{"formula": "ZnEt2 adsorbed on amorphous Si2N2O with 1.7 NH2, 3.4 OH and 3.4 NH per nm²", "case": "coverage 0.85 per nm², intact", "xc": "r²SCAN+rVV10", "remark": "one small patch, and a learned potential made the glass; the surface is metastable, as it has a lower form", "net Bader charge on the adsorbate [e]": -0.01, "vacuum level shift on adsorption [eV]": 0.27}
{"formula": "SOCl2 adsorbed on TiN(111), with a full layer of NH in the places of the next N", "case": "coverage 1.08 per nm², intact", "xc": "r²SCAN+rVV10", "remark": "an idealized termination; at best metastable, as a reacted form is lower in r2SCAN+rVV10; a bond of the surface opens", "net Bader charge on the adsorbate [e]": -1.32, "work function change on adsorption [eV]": 2.65}
{"formula": "HF on Ge(100)-(2×1) where every dimer carries one OH on one atom and one H on the other, the OH always on the same side of the row", "case": "coverage 0.78 per nm², intact", "xc": "r²SCAN+rVV10", "net Bader charge on the adsorbate [e]": -0.06, "vacuum level shift on adsorption [eV]": 0.16}
{"formula": "tmm adsorbed on Al-terminated RuAl(100)", "case": "tmm: trimethylenemethane", "xc": "rev-vdW-DF2", "net Bader charge on the adsorbate [e]": -1.56, "work function change on adsorption (one adsorbate per 1.07 nm²) [eV]": 0.23, "highest harmonic wavenumber of the adsorbate [cm-1]": 3063}
{"formula": "MoF on the (110) surface of molybdenum precovered with 6.2 oxygen atoms per nm²", "case": "1.12 nm² cell", "xc": "rev-vdW-DF2", "net Bader charge on the adsorbate [e]": 0.27, "work function change on adsorption [eV]": 0.19, "highest harmonic wavenumber of the adsorbate [cm-1]": 637}
{"formula": "Si₂Cl₆-adsorbed hydroxylated m-HfO₂ (1̄11) surface, 2.3 bridging and 2.3 terminal OH groups/nm²", "case": "coverage 0.76 per nm², intact", "xc": "r²SCAN+rVV10", "remark": "partly dissociated, with a bond stretched by over 18%; at best metastable, as a reacted form is lower in r2SCAN+rVV10", "net Bader charge on the adsorbate [e]": 0.15, "vacuum level shift on adsorption [eV]": 0.90}
{"formula": "SiMe3(NHSiMe3) adsorbed on bare Ir(111)", "case": "coverage 0.98 per nm², intact", "xc": "r²SCAN+rVV10", "remark": "at best metastable, as a reacted form is lower in r2SCAN+rVV10", "net Bader charge on the adsorbate [e]": 0.05, "work function change on adsorption [eV]": -0.76}
{"formula": "SiCl₂/NiSi(010) adsorption system, bare substrate, Pnma axes with b < a and b < c", "case": "coverage 0.89 per nm², intact", "xc": "r²SCAN+rVV10", "remark": "the thin slab distorts; the surface is metastable, as it has a lower form; at best metastable, as a reacted form is lower in r2SCAN+rVV10", "net Bader charge on the adsorbate [e]": -0.33, "work function change on adsorption [eV]": 0.16}